DFT results

Calculations on iron manganese nickel germanide (Fe2MnNiGe8) (Immm) with r²SCAN yield a density of electronic states g(E) within roughly 0.4 eV on either side of the Fermi level of 0.312 states/eV per atom, a degree of spin polarisation around E_F of 33.87 % and a highest spin moment of any atom of 2.221 μ_B.
Calculations on zirconium titanium silicide (Zr3Ti5Si8) (Pm) with mBEEF yield a density of electronic states g(E) within roughly 0.4 eV on either side of the Fermi level of 0.355 states/eV per atom.